HSE06 predicts that a germanium–lithium defect pair (Ge_Ga–Li_Ga) in wurtzite gallium nitride (P6_3mc) (charge +1, spin 1, about C1 symmetry, nucleus: Ga with 4 N at 1.92 to 1.96 Å, 1.94 Å from the atom with the most spin) (remark: the isotropic part lacks core polarization) has a ⁶⁹Ga principal hyperfine coupling constant (smallest in magnitude) of -50.7 MHz, an intermediate-magnitude principal value of the ⁶⁹Ga hyperfine tensor of -51.8 MHz and a principal value of A(⁶⁹Ga) with the greatest magnitude of -52.7 MHz.